| Crystal | Symmetry | Case | Method | Remark | Result |
|---|---|---|---|---|---|
| In2Ga2P3Sb | Amm2 | -1.6% uniaxial strain along [100] | MACE-MPA-0 (machine-learned potential) | - | volume 25.7 Å³ per atom |
| HfCoNiSi2 | I-4m2 | - | DFT-PBEsol | - | density of states within about 0.2 eV of the Fermi level 0.751 states/eV per atom |
| HfMoO5 | I4mm | at p = 7.5 GPa | DFT-r2SCAN | - | volume 18.0 Å³ per atom |
| RuCoNi | C2/m | under uniaxial strain of -1.5% in the [010] direction | DFT-r2SCAN | - | longest distance from Ru to its first shell of neighbours 2.654 Å |
| HfSnS3Se | P3m1 | - | r2SCAN0 | - | calculated band gap 2.14 eV |
| Mg5ZnSSe5 | Pm | - | DFT-PBEsol | - | electron effective mass 0.19 electron masses |
| Ba2FeSnO6 | P4/mmm | - | MACE-MPA-0 (machine-learned potential) | without LO-TO splitting | highest zone-center phonon 613 cm⁻¹ |
| Ba3Mg2Hf3Bi10 | Amm2 | - | DFT-PBE | - | calculated band gap 0.00 eV |
| Ti3WC4 | Pm-3m | on the lattice of V3WC4 | DFT-PBE | - | density of states within about 0.2 eV of the Fermi level 0.310 states/eV per atom |
| CuAl3 | Pm-3m | - | DFT-PBE | - | lowest optical phonon at the zone centre (negative if imaginary) 137.2 cm⁻¹ |
| CaOsS3 | I4/mcm | - | DFT-PBE | - | density of states within about 0.2 eV of the Fermi level 0.475 states/eV per atom |
| WSeTe | R3m | - | HSE06@PBE | - | calculated smallest direct gap 1.944 eV |